## Sb on Si's site near the interface of SiO2 on Si(001) (model 3), a-SiO2 side, 1.2 Å from interface 2, site with 4 O nearest neighbors
TASK results
remark: one site in one model; includes a wider rearrangement of the stack; not converged with the cell's size; the same calculation in HSE06 missed its lab check
defect level (+1/0) above EV of silicon: 0.25 eV
defect level (0/-1) above EV of silicon: 0.54 eV